Simulation summary

a nitrogen dangling bond with three Ga neighbours plus an added F atom, near the interface of Si₃N₄ grown on the polar faces of GaN (1.0 Å from the Si₃N₄/N-face GaN(000-1) interface (interface 2), on the GaN side) was studied in DFT-r2SCAN (remark: one site in one model; the site was built around H, so may be tight; a lower structure may be missing; the passivant doesn't stay bonded at the defect; the defect moves or rebonds away from this site; its depth differs with its charge; not checked against measurements), where its dissociation energy to interstitial F 4.9 Å inside the GaN, Fermi level at the middle of the GaN band gap equals 2.62 eV and its Eb (positive = bound) vs. F_i at 4.9 Å depth in GaN, EF = E_CBM of GaN equals 2.62 eV.